Calculations on a neutral v$_\text{O}$ center (4-fold site) in ScSr$_{2}$SbO$_{6}$ (C2/m, #12) (30-atom cell) with HSE06 yield a calculated widest gap near the Fermi level of 3.732 eV and a calculated gap between filled and empty levels of 3.732 eV.

With r2SCAN+D3(BJ), we obtain for a neutral Li$_\text{i}$ center in AlAg$_{2}$NaF$_{6}$ (R$\bar{3}$, #148) (30-atom cell) (remark: doubtful) a calculated widest gap near the Fermi level of 2.489 eV.

Calculations on a neutral vanadium-on-tellurium antisite defect in VCu$_{3}$Se$_{2}$Te$_{2}$ (Cmm2, #35) (32-atom cell) with r2SCAN50 (remark: doubtful: the cells may be in different spin or electronic states, so their differences needn't come from the stated change) yield a calculated widest gap near the Fermi level of 1.673 eV and a calculated gap between filled and empty levels of 1.673 eV.

Calculations on an Ag$_\text{Mg}$ center (site 2 of 3) in ZnMgO$_{2}$ (P3m1, #156) (1 in 9) with PBEsol (remark: doubtful) yield a calculated widest gap near the Fermi level of 1.289 eV. When Mg0.5Zn0.5O (alloy) is measured, the band gap is 4.5 eV (film).